DFT results

orthorhombic W$_2$Ta$_2$GeSi$_7$ (space group Imm2), neutral missing Si atom (site 4 of 7), 24-atom cell, from the pure elements
functional: TPSS
remark: doubtful: it includes the strain energy of another functional's geometry
ΔE$_f$: 3.37 eV

Al2TaNbO8 (space group Cm), neutral O vacancy (site 8 of 8), 36-atom cell, from the pure elements
functional: LDA
remark: doubtful: it includes the strain energy of another functional's geometry
ΔE$_f$: 7.15 eV

rhombohedral Sb$_2$SeTe$_2$ (space group R3m), neutral Sb-on-Te antisite defect (3-fold site), 35-atom cell, from the pure elements
functional: PBE+D3(BJ)
ΔE$_f$: 0.51 eV

trigonal TaK$_3$Sb$_2$O$_9$ (space group P$\bar{3}$m1), neutral missing O atom (next to 1 Sb and 1 Ta), 30-atom cell, from the pure elements
functional: MACE-MPA-0 (machine-learned potential)
ΔE$_f$: 3.03 eV

In6P5As (space group C222), neutral P vacancy (site 1 of 3), 24-atom cell, from the pure elements
functional: r²SCAN
ΔE$_f$: 2.81 eV

TiS2 (space group P-3m1), neutral H interstitial, 27-atom cell, S-rich
functional: LDA
remark: doubtful: it includes the strain energy of another functional's geometry
ΔE$_f$: -0.06 eV

trigonal NbGe$_2$ (space group P3$_2$12), neutral missing Ge atom, 27-atom cell, Nb-rich
functional: vdW-DF-cx
remark: doubtful: it includes the strain energy of another functional's geometry
ΔE$_f$: 1.24 eV

Zr4CN3 (space group R-3m), neutral N-on-C antisite, 32-atom cell, from the pure elements
functional: PBE
ΔE$_f$: -1.56 eV

tetragonal Ge$_2$SiN$_4$ (space group I$\bar{4}$2d), neutral Li in an interstitial position, 28-atom cell, from the pure elements
functional: r²SCAN
ΔE$_f$: 3.11 eV

Pb2TiTaO6 (space group P4/mmm), neutral Ti interstitial, 30-atom cell, from the pure elements
functional: SevenNet-l3i5 (machine-learned potential)
ΔE$_f$: 1.58 eV

triclinic ordered SnS$_{1.5}$Se$_{0.5}$ (space group P$\bar{1}$), neutral Se interstitial, 24-atom cell, from the pure elements
functional: PET-OMat-S+D3(BJ) (machine-learned potential)
ΔE$_f$: 1.64 eV

In4Ga2P3As3 (space group P1), neutral Ga-on-As antisite (next to 3 Ga and 1 In), 24-atom cell, from the pure elements
functional: PBEsol
remark: doubtful
ΔE$_f$: 1.59 eV